{"compound": "rhombohedral CdPb4STe4", "space_group": "R3m, #160", "method": "r²SCAN", "lowest zone-center optical phonon frequency (negative if imaginary) [cm^-1]": 23.87}
{"compound": "orthorhombic AgSr2", "space_group": "Pnnm, #58", "method": "vdW-DF-C09", "lowest zone-center optical phonon frequency (negative if imaginary) [cm^-1]": 31.95}
{"compound": "In4GaP2As3", "space_group": "R3m", "method": "PBEsol", "lowest zone-center optical phonon frequency (negative if imaginary) [cm^-1]": 32.85, "lattice thermal conductivity at 300 K, averaged over x, y and z [W/m-K]": 18.63, "κL (⊥ c, 300 K) [W/m-K]": 19.49, "isotropic average of the lattice thermal conductivity tensor at 300 K in the absence of isotopic disorder [W/m-K]": 18.71}
{"compound": "monoclinic InKS", "space_group": "P2_1/m, #11", "system": "+1% biaxial strain in the (001) plane", "method": "r²SCAN", "lowest zone-center optical phonon frequency (negative if imaginary) [cm^-1]": 50.71, "direction-averaged optical dielectric constant": 5.790, "long-wavelength refractive index n∞ averaged over polarisation directions": 2.406}
{"compound": "InAl2PAs2", "space_group": "Immm", "system": "on the lattice of GaAl2PAs2", "method": "PBEsol", "lowest zone-center optical phonon frequency (negative if imaginary) [cm^-1]": 83.67}
{"compound": "rhombohedral Se5Sn7Te2", "space_group": "R-3m, #166", "method": "r²SCAN", "lowest zone-center optical phonon frequency (negative if imaginary) [cm^-1]": -55.10}
{"compound": "monoclinic LiNaSe3Zr", "space_group": "C2/m, #12", "method": "HSE06", "lowest zone-center optical phonon frequency (negative if imaginary) [cm^-1]": 65.30}
{"compound": "rhombohedral ordered Cd0.25Hg0.75Te", "space_group": "R3m, #160", "system": "at 1 GPa", "method": "r²SCAN", "lowest zone-center optical phonon frequency (negative if imaginary) [cm^-1]": 16.73}
{"compound": "rhombohedral F3Lu3SSe2", "space_group": "R32, #155", "method": "r²SCAN", "lowest zone-center optical phonon frequency (negative if imaginary) [cm^-1]": 81.87, "direction-averaged optical dielectric constant": 5.800, "long-wavelength refractive index n∞ averaged over polarisation directions": 2.408, "birefringence (ne − no)": 0.033}
{"compound": "cubic FLaO", "space_group": "F-43m, #216", "method": "B1WC", "lowest zone-center optical phonon frequency (negative if imaginary) [cm^-1]": 243.1}
{"compound": "monoclinic F2SeTeY2", "space_group": "C2/m, #12", "system": "-0.5% biaxial strain in the (010) plane", "method": "PBEsol", "lowest zone-center optical phonon frequency (negative if imaginary) [cm^-1]": 30.15}
{"compound": "KNbO3", "space_group": "P4mm", "system": "-4.5% uniaxial strain along [001], other dimensions held", "method": "optB88-vdW", "lowest zone-center optical phonon frequency (negative if imaginary) [cm^-1]": -195.9}